{"compound": "baddeleyite-type hafnia", "system": "Au atom occupying a Hf lattice site, total spin moment of 1 μB in the -4 charge state and 0 μB in the -5 charge state", "method": "DFT-r2SCAN", "remark": "it has rearranged away from the named sites; one charge is never the lowest (negative U); an unsure charge correction; the host also self-traps holes; such energies were too low in their lab check", "vertical emission energy for radiative hole capture at charge state -5 [eV]": 2.29}